First-principles data

With DFT (PBEsol), we obtain for the band of the antisymmetric Si-H stretch of SiH2 bonded to I and O (one mode per cell) at the reacting site before the step O-SiH2I* + H2O → O-SiH2(OH)* + HI (earlier: SiH2I2 binds at O-H and loses I as HI) on α-cristobalite SiO2(101) slab bearing 4.9 single silanols (≡Si-OH) per square nanometer of surface (1.6 nm² supercell) (remark: not checked against measurements; rough, from few k-points) a sum of the two in-plane components of the infrared intensity per cell of 66 km/mol.
Calculations on the band of the bend of SiH bonded to three Si (4 modes per cell) at the reacting site before the step H* + H* → H2(g) (at two bonded surface atoms (Si-H and Si-H)) on (110) surface of silicon covered by hydrogen atoms (1.3 nm² supercell) with rev-vdW-DF2 (remark: not checked against measurements) yield an absolute IR intensity A per cell (E-field perpendicular to the surface) of 2.4 km/mol.